{"compound": "bare (001) surface of C54-TiSi2", "system": "surface Ti atom (bonded to H and 8 Si, and to As of the adsorbate; level with the adsorbate-free surface's top heavy atom) beside reacted AsH3 (split into AsH2 (on Si and Ti) and H (on Si and Ti)), surface concentration Γ = 0.64 nm⁻²", "method": "r2SCAN ΔSCF on r2SCAN+rVV10 geometries", "remark": "its lab check passed, but had no case like this; the thin slab distorts; the surface is metastable, as it has a lower form; other products may be lower", "ΔBE(Ti 2p3/2) vs. the substrate peak [eV]": 0.58, "ΔBE_initial(Ti 2p3/2) vs. substrate peak [eV]": 0.92, "core-hole screening contribution to the Ti 2p3/2 BE shift relative to the substrate signal [eV]": -0.34}
{"compound": "O-terminated TiN(111) (1 ML of O on the sites of the next N layer, with H on one third of the O atoms)", "system": "surface Ti atom (bonded to 3 O, and to F of the adsorbate; 0.6 Å above the adsorbate-free surface's top heavy atom) beside adsorbed atomic F, surface concentration Γ = 1.08 nm⁻²", "method": "r2SCAN ΔSCF on r2SCAN+rVV10 geometries", "remark": "its lab check passed, but had no case like this; an idealized termination; a bond of the surface opens", "ΔBE(Ti 2p3/2) vs. the substrate peak [eV]": 1.26, "ΔBE_initial(Ti 2p3/2) vs. substrate peak [eV]": 1.60, "core-hole screening contribution to the Ti 2p3/2 BE shift relative to the substrate signal [eV]": -0.34}